r²SCAN+rVV10 gives ZnCs3Br5 in #140 a d_NN(Zn–Br) of 2.40 Å and a d_NN(Cs–Br) of 3.54 Å.
r²SCAN+rVV10 gives C12H16FeN6O2S2 in P-1 a d_NN(O–H) of 0.98 Å, a d_NN(C–H) of 1.08 Å, a d_NN(C–N) of 1.17 Å, a d_NN(C–S) of 1.63 Å and a d_NN(Fe–N) of 1.90 Å.
r2SCAN predicts that MgSrPH in #166 has a d_NN(Sr–H) of 2.52 Å and a d_NN(Mg–P) of 2.58 Å.
r2SCAN gives Cs3NbF8 in P63mc a d_NN(Nb–F) of 1.96 Å and a d_NN(Cs–F) of 2.99 Å.
r²SCAN+rVV10 predicts that ZrNp2K3S6 in #12 has a d_NN(Zr–S) of 2.63 Å, a d_NN(Np–S) of 2.79 Å and a d_NN(K–S) of 3.11 Å.
r2SCAN gives Al2V3TiC2 in #156 a d_NN(V–C) of 2.01 Å, a d_NN(Ti–C) of 2.08 Å and a d_NN(V–Al) of 2.73 Å.
r2SCAN gives AgSiBO4 in I-4 a d_NN(B–O) of 1.47 Å, a d_NN(Si–O) of 1.63 Å and a d_NN(Ag–O) of 2.38 Å.
r2SCAN predicts that V2ZrSrO8 in #164 has a d_NN(V–O) of 1.63 Å, a d_NN(Zr–O) of 2.08 Å and a d_NN(Sr–O) of 2.65 Å.
r2SCAN gives PtIrRhZr in #47 a d_NN(Rh–Pt) of 2.79 Å and a d_NN(Zr–Ir) of 2.79 Å.
r2SCAN gives Pd3RhV2 in #25 a d_NN(V–Rh) of 2.61 Å, a d_NN(Rh–Pd) of 2.67 Å and a d_NN(V–Pd) of 2.67 Å.
r2SCAN gives La2NTeF in #119 a d_NN(La–F) of 2.43 Å, a d_NN(La–N) of 2.43 Å and a d_NN(La–Te) of 3.58 Å.
r²SCAN+rVV10 gives CsNCl in #14 a NN N–N separation of 1.09 Å and a d_NN(Cs–Cl) of 3.40 Å.